Computed values

## hydroxylated α-cristobalite SiO2(101) (single silanols, 4.9 OH/nm²), C atom (in C6H21HfN3O4Ta; bonded to 3 H and N; one of 6 alike) of the adsorbed product of the step Ta-O-H* + Hf(NMe2)4 → Ta-O-Hf(NMe2)3* + HNMe2 (earlier: TaCl5 binds at O-H and loses Cl as HCl, then H2O replaces the grafted group's Cl with OH, releasing HCl (four times)), surface coverage 0.61 nm⁻²
r2SCAN ΔSCF on r2SCAN+rVV10 geometries results
remark: its lab check passed, but had no case like this; the product may have lower forms
C 1s XPS binding energy referred to the vacuum level of the surface before adsorption and calibrated to a single measured peak: 290.61 eV

## adsorbate-free Ru(0001), C atom (in C8H20N2Si; bonded to 3 H and C; C-C 1.52 Å; one of 3 alike) of reacted SiH2(NHtBu)2 (split into C8H21N2Si (on Ru) and H (on Ru)), surface coverage 0.63 nm⁻²
r2SCAN ΔSCF on r2SCAN+rVV10 geometries results
remark: its lab check passed, but had no case like this; other products may be lower
C 1s binding energy (referenced to the Fermi level, calibrated to one measured line): 284.44 eV

## hydroxylated α-Al2O3 (0001) facet with bridge-bonded OH at a surface concentration of 15.3/nm², C atom (in a molecule with no bond to the surface; bonded to 3 H and C) of intact adsorbed acetic acid, surface coverage 0.73 nm⁻²
PBEsol ΔSCF on r2SCAN+rVV10 geometries results
C 1s XPS binding energy referred to the vacuum level of the surface before adsorption and calibrated to a single measured peak: 290.36 eV

## silicon (100) surface (2×1) whose dimers each carry one hydrogen atom and one OH group, with all the groups on the same side of the row, C atom (in C5H9N2, which has no bond to the surface; bonded to H and 2 N) of reacted 1,3-dimethylimidazol-2-ylidene (turned into C5H9N2 (with H from the slab, with no bond to the surface)), surface coverage 0.85 nm⁻²
PBEsol ΔSCF on r2SCAN+rVV10 geometries results
remark: other products may be lower; less sure, as electrons probably drifted into a level that the hole pulls down
C 1s XPS binding energy referred to the vacuum level of the surface before adsorption and calibrated to a single measured peak: 291.87 eV

## adsorbate-free Mo(110), C atom (bonded to H, O and C, and to 2 Mo of the surface) of intact adsorbed butanal, surface coverage 0.89 nm⁻²
RPBE ΔSCF on r2SCAN+rVV10 geometries results
remark: its lab check passed, but had no case like this
C 1s binding energy (referenced to the Fermi level, calibrated to one measured line): 285.52 eV

## (2×2)-O_fcc/Ir(111) at θ_O = 0.25, C atom (bonded to 3 H and C; 2.4 Å above the adsorbate-free surface's top heavy atom) of intact adsorbed C2H6, surface coverage 0.98 nm⁻²
RPBE ΔSCF on r2SCAN+rVV10 geometries results
C 1s binding energy (referenced to the Fermi level, calibrated to one measured line): 283.99 eV

## clean monoclinic HfO2(-111) surface, C atom (in C4H10N; bonded to N and 3 C) of reacted SiH2(NHtBu)2 (split into C4H12NSi (on Hf and O) and C4H10N (on Hf)), surface coverage 0.76 nm⁻²
r2SCAN ΔSCF on r2SCAN+rVV10 geometries results
remark: its lab check passed, but had no case like this; other products may be lower
C 1s XPS binding energy referred to the vacuum level of the surface before adsorption and calibrated to a single measured peak: 290.88 eV

## gaseous bis(diethylamino)silane (SiH2(NEt2)2), C atom (bonded to 2 H, N and C; one of 4 alike), free molecule
RPBE ΔSCF on r2SCAN+rVV10 geometries results
C 1s binding energy (referenced to the vacuum level, calibrated to one measured line): 291.06 eV
C 1s XPS peak shift in binding energy, referenced to C with 4 bonded H neighbours in CH4 vapour: 0.22 eV

## adsorbate-free W(110), C atom (in C2H5O; bonded to 3 H and C) of reacted Si(OEt)4 (split into C6H15O3Si (on W) and C2H5O (on W)), surface coverage 0.88 nm⁻²
PBEsol ΔSCF on r2SCAN+rVV10 geometries results
remark: its lab check passed, but had no case like this; other products may be lower
C 1s binding energy (referenced to the Fermi level, calibrated to one measured line): 284.95 eV

## RuAl(110) (clean surface), C atom (in C11H22HfN3; bonded to H and 2 C, and to Ru of the surface; one of 2 alike) of reacted HfCp(NMe2)3 (split into C11H22HfN3 (on Al and Ru) and H (on Ru)), surface coverage 1.00 nm⁻²
r2SCAN ΔSCF on r2SCAN+rVV10 geometries results
remark: its lab check passed, but had no case like this; other products may be lower
C 1s binding energy (referenced to the Fermi level, calibrated to one measured line): 283.95 eV

## amorphous InGaZnO4 with a surface OH density of 6.9 nm⁻², C atom (in CH3Ga; bonded to 3 H and Ga) of the adsorbed product of the step O-H* + O-GaMe2* → (O)2GaMe* + CH4 (earlier: GaMe3 binds at O-H and loses Me as CH4), surface coverage 0.86 nm⁻²
r2SCAN ΔSCF on r2SCAN+rVV10 geometries results
remark: its lab check passed, but had no case like this; one small patch, and a learned potential made the glass; the surface is metastable, as it has a lower form; the product may have lower forms
C 1s XPS binding energy referred to the vacuum level of the surface before adsorption and calibrated to a single measured peak: 289.13 eV